1. ZrTiMn (space group Imma, #74): SevenNet-0 (machine-learned potential) (remark: doubtful: it relaxed to a cell whose proportions differ from the given one's by over 8%; without LO-TO splitting) highest phonon wavenumber at q = 0 (without LO–TO splitting) 228 cm^-1
2. PbZnTe₂, sheet, in-plane strain: +0.5%, biaxial: AM05 (remark: without LO-TO splitting) highest phonon wavenumber at q = 0 (without LO–TO splitting) 203 cm^-1
3. vacancy-ordered double perovskite cesium hexaiodostannate(IV), +2% [111] uniaxial strain, lateral dimensions fixed: PBE (remark: without LO-TO splitting) highest phonon wavenumber at q = 0 (without LO–TO splitting) 150 cm^-1
4. Sr₂HfLaO₆ (space group Fm-3m, #225): SevenNet-l3i5 (machine-learned potential) (remark: without LO-TO splitting) highest phonon wavenumber at q = 0 (without LO–TO splitting) 743 cm^-1
5. ordered Cd₀.₈Hg₀.₂S (space group Imm2, #44), +3% (001) biaxial strain, out-of-plane dimension fixed: PET-MAD-S 1.6+D3(BJ) (machine-learned potential) (remark: without LO-TO splitting) highest phonon wavenumber at q = 0 (without LO–TO splitting) 268 cm^-1
6. GaTaC₂ (space group P6₃mc, #186): PET-OMat-S (machine-learned potential) (remark: without LO-TO splitting) highest phonon wavenumber at q = 0 (without LO–TO splitting) 777 cm^-1
7. CdAs₂O₆ (cadmium metaarsenate) (space group P-31m, #162), under biaxial strain of +1.5% in the (0001) plane: PBEsol (remark: without LO-TO splitting) highest phonon wavenumber at q = 0 (without LO–TO splitting) 711 cm^-1
8. L10 iron platinum: PBEsol (remark: without LO-TO splitting) highest phonon wavenumber at q = 0 (without LO–TO splitting) 239 cm^-1